Simulation summary

Formula  Case  Method  Remark  Net Ni growth per cycle (100 °C) [atoms/nm²]  Net Si growth per cycle (100 °C) [atoms/nm²]
thermal ALD of NiSi on Ni/Si-terminated NiSi(010) (axes b < a < c) from Ni(Me-amd)2, then SiH2I2  doses: 10 Pa for 2 s then 100 Pa for 10 s, with 5 s purges, Me-amd: N,N'-dimethylacetamidinate  a mean-field microkinetic model on rev-vdW-DF2 (worse than guessing on published processes)  this model missed its lab check; growth from the precursor alone may be false; the precursor already loosens a ligand as it lands; the model has no sink for the precursor's carbon, so any that stays limits growth; some by-products' volatility is assumed; saturation is unsure, as dense layers rebuild the surface; no growth of NiSi, with solid C favoured; that may be false, as this functional puts deposition too far uphill  0.00  0.00